Computed values

a-SiO₂ (normal density, bond-switching model), one HCl molecule, site of lowest insertion energy in one supercell, nearest atom of the unperturbed glass 3.1 Å from its center, tightest contact H–O 1.89 Å
functional: PBE0-D3(BJ) on r2SCAN+rVV10 geometries
remark: not checked against measurements; the glass is a bond-switching model
solution energy E_sol (gas-phase reference, negative = bound): -0.37 eV

diamond-structure Ge (Fd-3m) in which V replaces 1.56% of the atoms (N_V = 6.8×10²⁰ cm⁻³), non-SOC calculation, ordered array of neutral impurities, host at its undoped r2SCAN lattice constants, conduction band edge defined at L
functional: LAK on r2SCAN geometries
remark: not checked against measurements
change in VBM energy due to doping, with the host atom cores as reference: -0.080 eV
unfolded weight at the valence band edge Ev: 85 %
V share of the VB edge: 9.7 %
energy of the minority-spin valence band edge relative to the majority-spin edge: 0.116 eV
energy shift of the bottom of the conduction band on doping, with the cores of the host atoms lined up: 0.079 eV
remaining spectral weight at the bottom of the conduction band: 88 %

Ru(0001)-p(2×2)-O (θ = 1/4, hcp sites), C atom (bonded to 2 H, C and Si) of intact adsorbed (3-aminopropyl)triethoxysilane, adsorbate coverage of 0.57 per nm²
functional: PBEsol ΔSCF on r2SCAN+rVV10 geometries
remark: not checked against measurements
core-level C 1s binding-energy shift (relative to C bonded to 2 H, C and Si in gaseous APTES, after adding the adsorbate-free surface's work function): 0.55 eV

Ti2CN [I41/amd], B trapped at a vacancy of Ti, B next to 1 N and 2 C
functional: RPBE on rescaled r2SCAN geometries
remark: not checked against measurements
ZPE-uncorrected E_bind(B_i–vacancy) with attraction taken as positive: 3.90 eV
Eb(B–vacancy) for interstitial B (positive = bound, incl. r²SCAN ZPE): 3.92 eV

a-InGaZnO (In:Ga:Zn = 5:1:3), O atom (bonded to 1 Ga and 3 Zn; 2.87 Å from the defect) at interstitial H (charge +1; as a hydroxyl; nearest metals Zn at 2.3 Å, Zn at 2.4 Å, Zn at 2.6 Å, In at 2.8 Å and Zn at 3.0 Å)
functional: r²SCAN
remark: such values missed their lab check; a learned potential made the glass
¹⁷O NMR quadrupolar coupling parameter C_Q: -1.78 MHz
ηQ: 0.83

amorphous Y₂O₃ with one added Ni atom, q = +1, mean over supercells
functional: r²SCAN
remark: not checked against measurements; a learned potential made the glass; a lower path may be missing
activation barrier for moving 10 Å from the ground-state site: 2.51 eV

half-cell reaction [GeCl₃(OH)₂]⁻ + 2 H⁺ + 2 e⁻ ⇌ [GeCl₃]⁻ + 2 H₂O (aqueous)
functional: ωB97M-V/C-PCM//B3LYP-D4 with no outer waters
remark: the same calculation in ωB97M-V/SMD missed its lab check
E° vs SHE: 0.13 V

a-InGaZnO (In:Ga:Zn = 2:1:3), O atom (bonded to 1 In and 2 Ga; 2.82 Å from the defect) at an O vacancy (charge +2; the missing O was bonded to 1 Ga and 3 Zn; nearest metals Zn at 2.3 Å, Zn at 2.4 Å, Zn at 2.6 Å, Ga at 3.0 Å and Zn at 3.4 Å)
functional: HSE06 on r2SCAN geometries
remark: such values missed their lab check; a learned potential made the glass
¹⁷O NMR quadrupolar coupling parameter C_Q: 5.36 MHz

zinc monoselenide (ZnSe), zinc-site potassium, μi = μi(pure element) for every species
functional: rev-vdW-DF2 with HSE06 band edges
remark: not converged with the cell's size; not checked against measurements
midgap formation energy: 1.37 eV
stable charge state q at midgap EF: -1 e

the reaction CFO* → CO* + F* on Pt(111)
functional: optB88-vdW//rev-vdW-DF2
remark: the same calculation in rev-vdW-DF2 missed its lab check
Ea from the adsorbed reactant: 0.28 eV

indium monophosphide (InP), indium-site rhodium, M_tot = 2 μ_B at q = 0, M_tot = 3 μ_B at q = -1
functional: HSE06
remark: the spin is unsure; such values missed their lab check
0 K emission peak width (FWHM) for capture of a CBM electron by the 0 charge state: 0.14 eV
emission bandwidth at 0 K for hole capture by a center of charge -1: 0.14 eV

C-doped BP (F-43m, 3.12% of B sites substituted, 1.3×10²¹ cm⁻³), without spin-orbit coupling, periodic arrangement of neutral dopant atoms, undoped bulk r2SCAN cell dimensions
functional: HSE06 on r2SCAN geometries
remark: not checked against measurements
penetration of the Fermi level into the conduction band of the impurity-free host with as many electrons in a uniform positive background: 0.312 eV

unsupported 6-cation-layer ZrO₂ (101) slab cleaved from the tetragonal P42/nmc phase, hkl for a 3.6 × 3.6 × 5.2 Å cell, adsorbate-free, 1 Zr → Ba substitution + 1 O vacancy per 45 Å² cell, Ba in cation layer 2 (surface = 1)
functional: PBEsol on r2SCAN+rVV10 geometries
remark: the same calculation in r2SCAN+rVV10 missed its lab check; includes the doped film's leaving its phase with the dopants in the middle
Ba segregation energy relative to the film center, negative if favourable: -0.459 eV per Ba

breaking of the Si-O bond in a cluster model of SiO₂, Si(OSiH₃)(OH)₂-OSiH₃, on reaction with OH⁻ in the aqueous phase, plus 6 explicit H2O, etchant conc. 1 M, proceeding associatively
functional: r2SCAN-D4/SMD//B3LYP-D4
remark: this method missed its lab check; the change with temperature is unreliable
log10 of the pseudo-first-order Eyring rate constant per bond in s⁻¹ at 80 °C and 1 mol/L etchant: 2.7

β-Si₃N₄(0001) with NH₂ at 6.0 × 10¹⁴ cm⁻² and NH at 6.0 × 10¹⁴ cm⁻², reaction N-H* + InCp → N-In* + CpH (first ligand exchange), calculated in a cell of 1.50 square nanometers
functional: rev-vdW-DF2//r2SCAN+rVV10
remark: not checked against measurements
adsorption energy prior to reaction (negative values indicate binding): -0.38 eV
reaction energy with reactants and products at infinite separation: 0.89 eV
ΔE from infinitely separated reactants to infinitely separated products for the best of the sites tested: 0.82 eV
ΔE_rxn from separated reactants to products still adsorbed on the surface: 0.49 eV
energy required to desorb the gaseous product: 0.39 eV

Ge_2Si≡Ge• centre near the interface of SiO₂ on relaxed Si₀.₂₅Ge₀.₇₅(001), 0.5 Å into the Si0.25Ge0.75 from interface 2, total charge 0, reaction: Ge• + HCl → Ge-Cl + H
functional: LC-ωPBE
remark: one path at one site in one model; the released atom ends up bonded, not free; an end point may not be fully relaxed; not checked against measurements
EFS relative to neutral DB + HCl(g): -0.15 eV

aluminium nitride (AlN) [F4̄3m, no. 216], Zn_Al at the (111) intrinsic stacking fault, charge state -1
functional: r2SCAN (VASP)
Q_Bader(Zn), site nearest the fault plane: 1.1 e
minimum Zn–N separation for the site nearest the fault plane: 2.004 Å
off-center displacement of Zn at the site closest to the fault plane: 0.03 Å
Bader charge of Zn far from the fault: 1.1 e
shortest nearest-neighbour distance d(Zn–N) at a site remote from the fault: 2.016 Å
Zn off-site displacement (far from the fault plane): 0.01 Å

hydroxylated hexagonal La2O3(0001), with 10.0 OH per nm², surface O atom (bonded to 2 H and 2 La; donating 2 H bonds to O; 0.2 Å above the adsorbate-free surface's top heavy atom) beside reacted SiH2I2 (split into H2ISi (on O) and I (on La)), coverage 0.83 per nm²
functional: PBEsol ΔSCF on r2SCAN+rVV10 geometries
remark: its lab check passed, but had no case like this; one of several forms of this termination; the surface is metastable, as it has a lower form; other products may be lower; a little less sure, as it converged slowly
EB(O 1s) (adsorbate-free surface E_vac = 0, calibrated to one experimental line): 536.04 eV

AlTi₂C [P6₃/mmc, no. 194], migration of the chlorine interstitial, along the fastest axis, parallel to the (001) plane, HCl and H₂ partial pressures of 1 bar each, dilute-solution approximation, compound formation neglected
functional: r2SCAN+rVV10 + harmonic transition-state theory on rescaled r2SCAN geometries and vibrations
remark: not checked against measurements; one saddle of the network is mostly a move of host atoms, with an assumed prefactor; a lower path may have been missed
log10 P (permeability in atoms/m/s, T = 100 °C): -18.4
log10 P (permeability in atoms/m/s, T = 400 °C): -2.4
log10 P (permeability in atoms/m/s, T = 800 °C): 5.2

amorphous In-Ga-O with In:Ga = 1:2, In atom (with a share of the trapped electrons; neighbours O at 2.11, 2.22, 2.31 and 2.45 Å; nearest metal Ga at 2.69 Å; 3.39 Å from the defect) at interstitial H (charge -1; as a hydroxyl; nearest metals Ga at 2.4 Å, Ga at 2.5 Å, Ga at 2.7 Å, Ga at 2.8 Å and In at 3.2 Å)
functional: r2SCAN ΔSCF
remark: not checked against measurements; a learned potential made the glass; it may ionize in a larger cell; metals trap two of the electrons, and in HSE06 such forms are almost never as stable as charge +1; without the cell's charged background, about 0.2 eV higher per unit of positive charge
In 3d core-level binding energy shift relative to the In average in the defect-free film: -0.81 eV

clean AlSb(110), reaction Al(CH3)3(g) → Al(CH3)2* + CH3* (dissociative adsorption; Al(CH3)2 goes to the Sb atom and CH3 to the Al atom) at two bonded surface atoms (bare Al and bare Sb), 1.61 nm² cell
functional: rev-vdW-DF2//r2SCAN+rVV10
remark: r2SCAN+rVV10 missed its lab check on barriers
surface reaction barrier from the adsorbed reactant, E_act: 0.12 eV
ETS relative to separated reactants: -0.85 eV
reverse reaction barrier: 0.35 eV

uncovered (111) face of iridium, band of the umbrella of CH3 bonded to C (one mode per cell) at the reacting site before the step Et* + H* → C2H6 (earlier: C2H6 dissociates at a bond to H), cell covering 1.0 square nanometres
functional: rev-vdW-DF2
remark: not checked against measurements
infrared band strength per cell for out-of-plane polarisation: 0.4 km/mol

aluminium arsenide (AlAs) [F4̄3m, no. 216], under (001)[110] shear, all other stress components relaxed
functional: r²SCAN
minimum Al–As distance at maximum stress among atoms that are neighbors in the unstrained crystal: 2.36 Å
d_max(Al–As) at peak stress over pairs that are neighbors at zero strain: 2.72 Å

a-InGaZnO (In:Ga:Zn = 2:3:1), O atom (bonded to 2 In and 1 Ga; to 3 In and 1 Ga without the defect; 3.18 Å from the defect) at interstitial H (charge -1; as a hydroxyl; nearest metals In at 2.6 Å, In at 2.7 Å, In at 2.7 Å, In at 2.8 Å and In at 2.9 Å)
functional: HSE06 on r2SCAN geometries
remark: such values missed their lab check; a learned potential made the glass; it may ionize in a larger cell; metals trap two of the electrons, and in HSE06 such forms are almost never as stable as charge +1; includes a lasting rearrangement of the glass; the sign means little, as η is near 1
¹⁷O NMR quadrupolar coupling parameter C_Q: 4.96 MHz